DFT results

Q: What does r2SCAN+rVV10 give for an unsupported 6-cation-layer HfO2 (100) slab cleaved from the monoclinic P21/c phase (+1.5% equibiaxial strain, adsorbate-free) (remark: not checked against measurements)?
A: The average bond length of 2-fold coordinated surface O is 1.97 Å, the mean Bader charge q_B of μ_2-O at the surface is -1.21 e, the average bond length of 4-fold coordinated surface O is 2.25 Å and the mean Bader charge q_B of μ_4-O at the surface is -1.38 e.

Q: What does r2SCAN+rVV10 give for an unsupported 6-cation-layer ZrO2 (100) slab cleaved from the monoclinic P21/c phase (1 O replaced by NH on each surface per 28 Å² cell) (remark: not checked against measurements)?
A: The average bond length of 2-fold coordinated surface O is 2.00 Å, the mean Bader charge q_B of μ_2-O at the surface is -1.24 e, the average bond length of 4-fold coordinated surface O is 2.24 Å, the mean Bader charge q_B of μ_4-O at the surface is -1.39 e, the mean surface M–(μ_2-OH) distance is 2.17 Å and the average Bader charge on surface OH groups coordinated to 2 metal atoms is -0.70 e.

Q: What does r2SCAN+rVV10 give for a free-standing (112) film of 8 cation layers cut from anatase (I41/amd) TiO2 (bare) (remark: not checked against measurements)?
A: The average bond length of 2-fold coordinated surface O is 1.84 Å, the mean Bader charge q_B of μ_2-O at the surface is -1.08 e, the average bond length of 3-fold coordinated surface O is 1.95 Å and the mean Bader charge q_B of μ_3-O at the surface is -1.14 e.

Task: estimate the r2SCAN+rVV10 result for a freestanding (111)-oriented nonpolar Pbcn Hf0.5Zr0.5O2 thin film with a thickness of 4 cation layers (indexed with a = 4.9 Å, b = 5.7 Å, c = 5.2 Å, alternating Hf/Zr layers, no adsorbates) (remark: not checked against measurements; it may have no barrier to the lower form; only metastable).
Answer: mean cation–O bond length for 2-coordinate O on the lower-vacuum-level side 1.99 Å, ⟨q_Bader⟩ of O bound to 2 cations at the lower-E_vac surface -1.27 e, mean cation–O bond length for 3-coordinate O on the lower-vacuum-level side 2.13 Å and ⟨q_Bader⟩ of O bound to 3 cations at the lower-E_vac surface -1.35 e